Calculated properties

## 2H-CuYO₂, (101̄0) facet
DFT (r2SCAN) results
depth of the conduction band minimum below the vacuum level in semilocal DFT: 2.13 eV
semilocal ionization energy: 5.09 eV

## rhombohedral calcium mercury oxide CaHgO₂ (No. 166), (011̄2) facet
r2SCAN+rVV10 results
depth of the conduction band minimum below the vacuum level in semilocal DFT: 2.77 eV
semilocal ionization energy: 5.58 eV

## monoclinic AlCuTeSe (No. 9), (010) facet
r2SCAN+rVV10 results
depth of the conduction band minimum below the vacuum level in semilocal DFT: 3.47 eV
semilocal ionization energy: 5.21 eV

## K2CuNbSe4 (Fddd), (001) surface
r2SCAN+rVV10 results
depth of the conduction band minimum below the vacuum level in semilocal DFT: 2.91 eV
semilocal ionization energy: 4.76 eV

## cubic NbInSrBaO₆ (No. 216), (100) facet
r2SCAN+rVV10 results
depth of the conduction band minimum below the vacuum level in semilocal DFT: 1.18 eV
semilocal ionization energy: 5.30 eV

## beta-hafnium nitride iodide, (0001) facet
r2SCAN+rVV10 results
depth of the conduction band minimum below the vacuum level in semilocal DFT: 4.11 eV
semilocal ionization energy: 5.31 eV

## Ruddlesden-Popper barium orthostannate, (001) facet
r2SCAN+rVV10 results
depth of the conduction band minimum below the vacuum level in semilocal DFT: 0.57 eV
semilocal ionization energy: 4.08 eV

## orthorhombic sodium cadmium fluoride Na₂CdF₄ (No. 55), (010) facet
r2SCAN+rVV10 results
remark: about 0.8 eV more on a face of like energy
depth of the conduction band minimum below the vacuum level in semilocal DFT: 2.71 eV
semilocal ionization energy: 7.37 eV

## monoclinic magnesium zinc telluride Mg₂ZnTe₃ (No. 9), (010) facet
r2SCAN+rVV10 results
depth of the conduction band minimum below the vacuum level in semilocal DFT: 3.33 eV
semilocal ionization energy: 5.92 eV

## ZnZrNb2O8 (P2), (101) surface
r2SCAN+rVV10 results
remark: a learned potential puts a cut that couldn't be used 0.21 J/m² lower
depth of the conduction band minimum below the vacuum level in semilocal DFT: 3.97 eV
semilocal ionization energy: 7.72 eV

## rhombohedral zinc hafnium oxide ZnHfO₃ (No. 167), (011̄2) facet
DFT (r2SCAN) results
depth of the conduction band minimum below the vacuum level in semilocal DFT: 2.25 eV
semilocal ionization energy: 6.37 eV

## moganite (silica), (110) facet
DFT (r2SCAN) results
depth of the conduction band minimum below the vacuum level in semilocal DFT: 1.66 eV
semilocal ionization energy: 8.26 eV
experimental value: SiO2 (amorphous): electron affinity 0.9 eV (298 K), ionisation energy 9.4 eV

## HgCd2Se2S (Cmc21), (110) surface
r2SCAN+rVV10 results
depth of the conduction band minimum below the vacuum level in semilocal DFT: 5.16 eV
semilocal ionization energy: 5.82 eV

## RbUO3Br (P21/m), (001) surface
r2SCAN+rVV10 results
depth of the conduction band minimum below the vacuum level in semilocal DFT: 5.19 eV
semilocal ionization energy: 7.31 eV

## rhombohedral aluminum carbide, (0001) facet
r2SCAN+rVV10 results
depth of the conduction band minimum below the vacuum level in semilocal DFT: 2.50 eV
semilocal ionization energy: 4.18 eV

## alpha-alumina (No. 167), (0001) facet
r2SCAN+rVV10 results
remark: about 0.6 eV more on a face of like energy
depth of the conduction band minimum below the vacuum level in semilocal DFT: -0.45 eV
semilocal ionization energy: 6.69 eV
experimental value: Al2O3 (phase not stated): electron affinity 1.92 eV